Calculated properties

Task: estimate the SevenNet-0+D3(BJ) (machine-learned potential) result for ordered Ge₀.₂₅Si₀.₇₅O₂ (P321) (P321 order with 50% unlike pairs).
Answer: energy per atom referenced to the P3 atomic arrangement 0.105 meV/atom